We ran GGA-PBEsol on MgBa$_{3}$Ge$_{2}$ (Ibam) and found that its ΔE$_{f}$ is -0.49 eV atom⁻¹.
We ran AM05 on the (001) surface of RuAl2 (I4/mmm) (4.2 Å film) (remark: doubtful: it includes the strain energy of another functional's geometry) and found that its E$_{surf}$ is 2.04 J m-2.
We ran OFR2 on a neutral antimony-on-arsenic antisite in PtSbAs (P2$_{1}$3) (48-atom cell, from the pure elements) (remark: doubtful: it includes the strain energy of another functional's geometry) and found that its formation energy E$_{f}$ is 0.18 eV.
We ran r²SCAN+SOC on the (110) surface of ThCl4 (I41/a) (9.1 Å film) and found that its E$_{surf}$ is 0.22 J m-2.